With DFT (r2SCAN), we obtain for La₂Ag₃Ni (space group Pmm2, no. 25) a density of states within about 0.4 eV of the Fermi level of 0.682 states/eV per atom. With DFT (r2SCAN), we obtain for the (11-20) surface of SrMgCu2Ga2 (space group P-3m1) (4.3 Å film) a surface energy of 0.97 J/m2. Calculations on the (100) surface plane of Y₄Ru₃Ni (space group I4/mmm, no. 139) (9.5 Å film) with DFT (r2SCAN) yield a mean distance to the nearest neighbour of 2.806 Å, a distance between the film's outermost nuclei of 7.283 Å and a shortest distance between two atoms of 2.726 Å. Calculations on the (101̄0) surface plane of hexagonal Cr₂N (8.2 Å film) with DFT (LDA) (remark: doubtful: it includes the strain energy of another functional's geometry) yield a surface energy of 3.09 J/m2.